Simulation summary

formula  space group  case  method  remark  electron effective mass m* [m₀]
BaCaTi$_2$O$_6$  P4/mmm, tetragonal  -  rev-vdW-DF2  -  0.55
PbSrHf$_2$O$_6$  P-6m2, hexagonal  lattice parameters set to PbSrPt$_2$O$_6$ values  r²SCAN  doubtful  0.47